DFT results

α-MnSe in Fm-3m was studied in r2SCAN shifted to the HSE06 gap, where its refractive index in the long-wavelength limit equals 2.81, its high-frequency dielectric constant ε$_{∞}$ equals 7.87, its refractive index at a wavelength of 589 nm equals 3.03, its direct absorption onset at α = 1 μm⁻¹ equals 3.08 eV, its calculated offset of the absorption onset above the band gap equals 0.77 eV and its direct absorption onset at α = 10 μm⁻¹ equals 3.27 eV. In experiments on MnSe (Fm-3m), the refractive index is 2.697 (cubic) and the electronic permittivity is 8 (α, between 0.1 and 1.0 eV, infrared reflectivity dispersion analysis).
Within r2SCAN shifted to the HSE06 gap, orthorhombic strontium bismuth niobium oxide is found to have a refractive index in the long-wavelength limit of 2.26, a high-frequency dielectric constant ε$_{∞}$ of 5.12, a refractive index at a wavelength of 589 nm of 2.34, a long-wavelength refractive-index anisotropy of 0.018, a refractive-index anisotropy at 589 nm of 0.020 and an Abbe's number of 22.
Within r2SCAN shifted to the HSE06 gap, CdPdPt2O6 in Cmmm is found to have a refractive index in the long-wavelength limit of 2.78, a high-frequency dielectric constant ε$_{∞}$ of 7.71, a refractive index at a wavelength of 589 nm of 3.07, a long-wavelength refractive-index anisotropy of 0.065, a refractive-index anisotropy at 589 nm of 0.237 and a direct absorption onset at α = 1 μm⁻¹ of 2.27 eV.
monoclinic TaAlCa$_{2}$O$_{6}$ in C2/m was studied in r2SCAN shifted to the HSE06 gap, where its refractive index in the long-wavelength limit equals 1.97, its high-frequency dielectric constant ε$_{∞}$ equals 3.88, its refractive index at a wavelength of 589 nm equals 2.00, its long-wavelength refractive-index anisotropy equals 0.018, its refractive-index anisotropy at 589 nm equals 0.019 and its Abbe's number equals 39.